Calculations on orthorhombic KLiO in Cmce with r2SCAN yield a volume of 15 Å³/atom.

With r2SCAN, we obtain for tetragonal Fe8Co2SnGe in I4/mmm a volume of 13 Å³/atom.

Calculations on trigonal Cd2OS in P3m1 (at p = 1 GPa) with PET-MAD-S 1.6 (machine-learned potential) yield a volume of 20 Å³/atom.

With PBEsol, we obtain for rhombohedral ordered Mg0.5Hg0.5S in R-3m a volume of 24 Å³/atom.

Calculations on triclinic Hf2Te2Se5S3 in P1 with r²SCAN+D3(BJ) yield a volume of 26 Å³/atom.

Calculations on tetragonal SrRu2Ge2 in I4/mmm with HSE06 yield a volume of 19 Å³/atom.

Calculations on Ra2ZrTiO6 in Fm-3m with r2SCAN yield a volume of 14 Å³/atom.

Calculations on triclinic In5SnBi3Te in P1 with r2SCAN yield a volume of 38 Å³/atom.